First-principles data

Task: estimate the r²SCAN result for Ac2Ge3O9 in I23.
Answer: density 7.34 g/cm³, energy above competing phases 81 meV/atom and cohesive energy 5.69 eV/atom

Q: What does GGA-PBEsol give for Pt2ZnGa2Si in P-4m2, tetragonal?
A: The density is 10.34 g/cm³ and the states at Fermi level is 0.37 per eV per atom.

Task: estimate the r²SCAN result for NiSi2P3 in Cmc2_1, orthorhombic.
Answer: density 3.36 g/cm³, energy above competing phases 29 meV/atom, cohesive energy 4.32 eV/atom and states at Fermi level 0.21 per eV per atom

In the lab, CeN (Fm-3m) shows a density of 8.09 g/cm³ (cubic, theoretical) and a cohesive energy of 293 kcal/mol (six-coordinate structure).
Task: estimate the r²SCAN result for B1 cerium nitride.
Answer: density 7.81 g/cm³, energy above competing phases -167 meV/atom, cohesive energy 6.08 eV/atom and states at Fermi level 0.88 per eV per atom

Task: estimate the r²SCAN result for Pd2CdH2 in I4/mmm, tetragonal.
Answer: density 10.10 g/cm³, energy above competing phases 132 meV/atom, cohesive energy 2.90 eV/atom and states at Fermi level 0.23 per eV per atom

Q: What does LDA give for LiTlI2 in I4/mcm, tetragonal?
A: The density is 6.45 g/cm³.

Task: estimate the r2SCAN+rVV10 result for Mg4As2Se in R-3m, rhombohedral.
Answer: density 3.69 g/cm³, energy above competing phases 51 meV/atom and cohesive energy 3.23 eV/atom

Q: What does r²SCAN give for zircon-type PbThV2O8 in I-4m2, tetragonal?
A: The density is 6.16 g/cm³, the energy above competing phases is -26 meV/atom and the cohesive energy is 6.22 eV/atom.

Task: estimate the r2SCAN+rVV10 result for TaO2F in P4/mmm.
Answer: density 6.41 g/cm³, energy above competing phases 146 meV/atom and cohesive energy 6.86 eV/atom

Task: estimate the r²SCAN result for NaNiAsH in P-6m2, hexagonal.
Answer: density 5.17 g/cm³, energy above competing phases 160 meV/atom, cohesive energy 2.93 eV/atom and states at Fermi level 0.35 per eV per atom

Task: estimate the r²SCAN result for Cs2Pt3Pb2 in R-3m, rhombohedral.
Answer: density 9.59 g/cm³, cohesive energy 3.33 eV/atom and states at Fermi level 0.733 per eV per atom

Q: What does r2SCAN+rVV10 give for NaTlBi2 in Fm-3m?
A: The density is 9.13 g/cm³, the energy above competing phases is 205 meV/atom, the cohesive energy is 2.14 eV/atom and the states at Fermi level is 0.86 per eV per atom.